DFT results

Within r2SCAN+rVV10, monoclinic TaSrTlS$_{4}$ in P2$_{1}$/m, no. 11 (remark: elastically unstable) is found to have an elastic constant (C46) of -2.9 GPa. Within r²SCAN, orthorhombic AlInSc$_{3}$ in Cmcm, no. 63 is found to have a states at the Fermi level per eV per atom of its element (Sc 3d) of 0.87, a states at the Fermi level per eV per atom of its element (In 5s) of 0.012, a states at the Fermi level per eV per atom of its element (In 5p) of 0.24 and a states at the Fermi level per eV per atom of its element (Al 3p) of 0.26. Within r2SCAN+U, monoclinic NiCuP$_{2}$O$_{7}$ in C2, no. 5 is found to have a mean Bader charge (Cu) of 1.35 e, a mean Bader charge (Ni) of 1.45 e, a mean Bader charge (P) of 3.90 e and a mean Bader charge (O) of -1.51 e. Within r²SCAN, tetragonal Ga$_{3}$OsSc$_{4}$ in P4/mmm, no. 123 is found to have a colour CIELAB (L*) of 80, a colour CIELAB (a*) of 0.00, a colour CIELAB (b*) of 0.00 and a colour CIELAB (C*) of 0.00.